| crystal | symmetry | method | magnetic moment at the Mo site [Bohr magnetons] |
|---|---|---|---|
| Ag3MoCl7 | Cm | r2SCAN+U+rVV10 | 1.59 |